First-principles data

With r2SCAN+rVV10, we obtain for Ba8AsP3I4 [R-3m, rhombohedral] an electrons per atom (filled shells, Ba 5p) of 6.0, a band centre from the valence band top (filled shells, Ba 5p) of -12.78 eV, an electrons per atom (filled shells, As 4s) of 1.8, a band centre from the valence band top (filled shells, As 4s) of -8.24 eV, an electrons per atom (filled shells, As 4p) of 5.0 and a band centre from the valence band top (filled shells, As 4p) of -0.28 eV.
Calculations on Y3NiGa2Al3 [P-62m, hexagonal] with DFT-r2SCAN yield an electrons per atom (filled shells, Y 4d) of 2.1, a band centre from the Fermi level (filled shells, Y 4d) of -2.21 eV, an electrons per atom (filled shells, Ni 3d) of 8.9, a band centre from the Fermi level (filled shells, Ni 3d) of -2.11 eV, an electrons per atom (filled shells, Ga 4s) of 1.1 and a band centre from the Fermi level (filled shells, Ga 4s) of -6.66 eV.
With r2SCAN+rVV10, we obtain for GeTeSe [Pmm2, orthorhombic] an electrons per atom (filled shells, Ge 4s) of 1.4, a band centre from the Fermi level (filled shells, Ge 4s) of -10.06 eV, an electrons per atom (filled shells, Ge 4p) of 2.4, an electrons per atom (filled shells, Te 5s) of 1.8, a band centre from the Fermi level (filled shells, Te 5s) of -11.56 eV and an electrons per atom (filled shells, Te 5p) of 4.1.
With r2SCAN+rVV10, we obtain for BiMnIn2Se6 [C2/c, monoclinic] an electrons per atom (filled shells, Bi 6s) of 2.0, a band centre from the Fermi level (filled shells, Bi 6s) of -10.31 eV, an electrons per atom (filled shells, Bi 6p) of 2.3, an electrons per atom (filled shells, Mn 3d) of 5.3, a band centre from the Fermi level (filled shells, Mn 3d) of -3.35 eV and an electrons per atom (filled shells, In 5s) of 1.0.
With r2SCAN+rVV10, we obtain for C5H4LiNO3S [P-1, triclinic] an electrons per atom (filled shells, H 1s) of 0.7, a band centre from the valence band top (filled shells, H 1s) of -5.23 eV, an electrons per atom (filled shells, S 3p) of 1.5 and a band centre from the valence band top (filled shells, S 3p) of -6.31 eV.
With r2SCAN+U, we obtain for Dy2NiMnO6 [P21/c] an electrons per atom (filled shells, O 2p) of 5.0 and a band centre from the valence band top (filled shells, O 2p) of -2.70 eV.
With r2SCAN+rVV10, we obtain for NiAu2(CN)8·8H2O [P-1, triclinic] an electrons per atom (filled shells, O 2p) of 5.0, a band centre from the valence band top (filled shells, O 2p) of -4.25 eV, an electrons per atom (filled shells, N 2p) of 3.6, a band centre from the valence band top (filled shells, N 2p) of -3.46 eV, an electrons per atom (filled shells, H 1s) of 0.4 and a band centre from the valence band top (filled shells, H 1s) of -7.32 eV.
With DFT-r2SCAN, we obtain for Y2IrAl4Ge2 [I4/mmm, tetragonal] an electrons per atom (filled shells, Y 4d) of 2.2, a band centre from the Fermi level (filled shells, Y 4d) of -2.63 eV, an electrons per atom (filled shells, Ir 5d) of 8.2, a band centre from the Fermi level (filled shells, Ir 5d) of -3.99 eV, an electrons per atom (filled shells, Al 3p) of 2.0 and a band centre from the Fermi level (filled shells, Al 3p) of -4.34 eV.
Calculations on Ba2YAg5S6 [C2/m, monoclinic] with DFT-r2SCAN yield an electrons per atom (filled shells, Ag 4d) of 9.8, a band centre from the valence band top (filled shells, Ag 4d) of -3.61 eV, an electrons per atom (filled shells, Ba 5p) of 6.0, a band centre from the valence band top (filled shells, Ba 5p) of -12.70 eV, an electrons per atom (filled shells, Y 4d) of 1.8 and an electrons per atom (filled shells, S 3p) of 5.1.
Calculations on La2Pd2Ga [Immm, orthorhombic] with DFT-r2SCAN yield an electrons per atom (filled shells, Ga 4s) of 1.2, a band centre from the Fermi level (filled shells, Ga 4s) of -6.31 eV, an electrons per atom (filled shells, Ga 4p) of 2.2 and a band centre from the Fermi level (filled shells, Ga 4p) of -1.93 eV.
With DFT-r2SCAN, we obtain for NbO(PO4) [Cc] an electrons per atom (filled shells, Nb 4d) of 2.5, a band centre from the valence band top (filled shells, Nb 4d) of -3.63 eV, an electrons per atom (filled shells, P 3p) of 1.0, a band centre from the valence band top (filled shells, P 3p) of -5.18 eV, an electrons per atom (filled shells, O 2p) of 4.9 and a band centre from the valence band top (filled shells, O 2p) of -2.58 eV.
With DFT-r2SCAN, we obtain for Ba2Cu3ZnF14 [C2/c, monoclinic] an electrons per atom (filled shells, F 2p) of 5.7 and a band centre from the valence band top (filled shells, F 2p) of -3.59 eV.